First-principles data

MACE-MPA-0 (machine-learned potential) gives the (10-10) surface of Ti3Ni3GeSi2 (P-62m) (21.0 Å film) a surface energy per unit area of 2.60 J m⁻².

BLYP gives orthorhombic Ca₃TaN₃ (001) (Cmcm) (5.1 Å film) (remark: doubtful: it includes the strain energy of another functional's geometry) a surface energy per unit area of 0.67 J m⁻².